## Li2CrO3 [Fddd]
HSE results
computed band-gap energy: 2.6 eV

## HgNiF5 [C2/m]
r2SCAN+U results
computed band-gap energy: 1.3 eV